DFT results

In experiments on HgCl2 (Pnma), the band gap is 4.4 eV.
Q: What does evGW0@r2SCAN give for mercuric chloride in P3̄m1?
A: The calculated electronic band gap is 4.00 eV.

Task: estimate the TPSS result for Ni1 Pd1 Si1 in P4/nmm (remark: doubtful: it includes the strain energy of another functional's geometry).
Answer: formation energy -0.68 eV/atom